a Pca2_1 HfO2 (111) slab in vacuum (2 cation layers) (polar along c, added OH⁻/H⁺ ion pairs at 1 per 45 Å² cell, anion on the positive face and cation on the negative) was studied in PBEsol on r2SCAN+rVV10 geometries (remark: not checked against measurements; sensitive to the arrangement of H), where its vacuum-level shift on going from the negatively to the positively polarised face equals 0.72 eV. Within r2SCAN on r2SCAN+rVV10 geometries, a Pca2_1 Hf0.5Zr0.5O2 (011) slab in vacuum (5 cation layers) (polar axis along c, alternating Hf and Zr planes, clean surfaces) (remark: not checked against measurements; it may have no barrier to the lower form; only metastable) is found to have a vacuum-level shift on going from the negatively to the positively polarised face of -1.42 eV. Within r2SCAN on r2SCAN+rVV10 geometries, a Pca2_1 ZrO2 (101) slab in vacuum (8 cation layers) (polar along c, added OH⁻/H⁺ ion pairs at 1 per 37 Å² cell, anion on the positive face and cation on the negative) (remark: not checked against measurements; sensitive to the arrangement of H) is found to have a vacuum-level shift on going from the negatively to the positively polarised face of 0.06 eV. Within LDA on r2SCAN+rVV10 geometries, a free-standing (0001) film of 6 cation layers cut from wurtzite (P63mc) AlN (2×2 cell, with 2 × (F⁻ added on the positive face and H⁺ added on the negative face) per 33 Å² cell) (remark: not checked against measurements; sensitive to the arrangement of H) is found to have a vacuum-level shift on going from the negatively to the positively polarised face of 0.71 eV.